Simulation summary

Crystal & Symmetry & Functional & Energy of formation [eV/atom] \\
\hline
Mo3Rh3Pd2 & Immm & DFT (r2SCAN) & -0.11 \\
Ba3ScHf2O9 & P-3m1 & DFT (r2SCAN) & -3.45 \\
W2Mo9 & C2/m & DFT (r2SCAN) & 0.00 \\
Cu2Cd3Br8 & C2/m & r2SCAN+rVV10 & -0.82 \\
Sr3OsN3 & Cmcm & DFT (r2SCAN) & -0.72 \\
Y3Ag2Si3 & Cmcm & DFT (r2SCAN) & -0.66 \\
LiGaPaCl6 & P-31c & r2SCAN+rVV10 & -1.90 \\
ScAuZn3 & Imm2 & DFT (r2SCAN) & -0.37 \\
Rb2AgCaI5 & Cmc21 & r2SCAN+rVV10 & -1.46 \\
Y3In & I4/mmm & DFT (r2SCAN) & -0.31 \\
ScCm2TaO7 & Imma & DFT (r2SCAN) & -3.54 \\
SrLaPS & R3m & r2SCAN+rVV10 & -2.09 \\
KTl2Pb2Br7 & Imm2 & r2SCAN+rVV10 & -1.10 \\
Ba6PdAu & R-3 & DFT (r2SCAN) & -0.39 \\
FeNiP & P4/nmm & DFT (r2SCAN) & -0.34 \\
C4H16B5NO11 & P1 & r2SCAN+rVV10 & -1.26 \\
MnRh2Cu & P4/mmm & DFT (r2SCAN) & -0.15 \\
MgNb2B6 & P6/mmm & DFT (r2SCAN) & -0.63 \\
Sc4SnBiN & Cmcm & DFT (r2SCAN) & -1.13 \\
CrCo2Zn2 & I4/mmm & DFT (r2SCAN) & 0.07 \\
ScCo2AlC & Cmcm & DFT (r2SCAN) & -0.30 \\
Ba2ZnIn & P4/mmm & DFT (r2SCAN) & -0.34 \\
LiPaNS & R-3m & DFT (r2SCAN) & -1.85 \\
Cu3MgFe2O8 & R-3m & r2SCAN+U & -1.34 \\